With DFT-HSE06, we obtain for a (001)-oriented surface of Mg-Rh-Cu compound Mg₅Rh₆Cu (Immm) (film 6.5 angstroms in thickness) a density of states within about 0.2 eV of the Fermi level of 0.673 states/eV per atom.
With DFT-HSE06, we obtain for the lanthanum palladium copper germanide La₂PdCuGe₂ (P-6m2) a density of states within about 0.2 eV of the Fermi level of 0.320 states/eV per atom.
With DFT-PBEsol, we obtain for a (001) film of Sc2TaNbGe2 (about 15 Å thick, with Hf for the outermost Sc) a density of states within about 0.2 eV of the Fermi level of 1.022 states/eV per atom.
Calculations on the Pu-Ni-Sn compound Pu₂Ni₂Sn (P4/mbm) with PBEsol+SOC (remark: not the ground state) yield a density of states within about 0.2 eV of the Fermi level of 2.679 states/eV per atom, a largest spin moment on one atom of 4.504 μB and a largest orbital moment on one atom, in size of 2.530 μB.
Calculations on a (110)-oriented surface of Nb-Pd compound NbPd₂ (I4/mmm) (film 7.1 angstroms in thickness) with DFT-r2SCAN yield a density of states within about 0.2 eV of the Fermi level of 0.751 states/eV per atom.
Calculations on a (110)-oriented surface of Ba-Mg-In compound Ba₄MgIn (P4/mmm) (film 9.0 angstroms in thickness) with EV93 (remark: doubtful) yield a density of states within about 0.2 eV of the Fermi level of 1.181 states/eV per atom.
With DFT-r2SCAN, we obtain for a (110) surface slab of V-Ir compound VIr₈ (~11 Å thick ({100} of the parent cubic lattice)) a density of states within about 0.2 eV of the Fermi level of 1.064 states/eV per atom.
Calculations on a (010)-oriented surface of Ir-In compound IrIn₃ (Cmcm) (film 9.6 angstroms in thickness) with DFT-r2SCAN yield a density of states within about 0.2 eV of the Fermi level of 0.453 states/eV per atom.
With TASK, we obtain for the (110) surface of ThSe (Pm-3m) (5.1 Å film) (remark: doubtful) a density of states within about 0.2 eV of the Fermi level of 0.471 states/eV per atom.
With DFT-r2SCAN, we obtain for a (001)-oriented surface of Pt-Sn compound Pt₃Sn₄ (C2/m) (film 10.8 angstroms in thickness) a density of states within about 0.2 eV of the Fermi level of 0.472 states/eV per atom.
With DFT-PBEsol, we obtain for the (111) surface of Ti6Ga2C (Fm-3m) (4.7 Å film) a density of states within about 0.2 eV of the Fermi level of 1.064 states/eV per atom, a spin polarisation near the Fermi level of 18.34 % and a largest spin moment on one atom of 0.508 μB.
Calculations on the (11-20) surface of Y2PTe (P63/mmc) (10.1 Å film) with DFT-r2SCAN yield a density of states within about 0.2 eV of the Fermi level of 0.306 states/eV per atom.